First-principles data

## Ta2AlC (P6_3/mmc, no. 194), Mg_i diffusion
DFT-r2SCAN results
local magnetic moment on Mg in the most stable configuration: 0 μ_B
relaxation volume in the lowest-energy state: 15.7 Å^3
shortest Mg–Al interatomic distance in the most stable configuration: 2.82 angstrom
shortest Mg–Ta interatomic distance in the most stable configuration: 2.89 angstrom

## Ti2AlC (P63/mmc), Mg migration by the vacancy mechanism, on Al's site, paired with a vacancy of Al
DFT-r2SCAN results
local magnetic moment on Mg in the most stable configuration: 0 μ_B
relaxation volume in the lowest-energy state: 5.2 Å^3
shortest Mg–Ti interatomic distance in the most stable configuration: 2.93 angstrom
shortest Mg–Al interatomic distance in the most stable configuration: 3.04 angstrom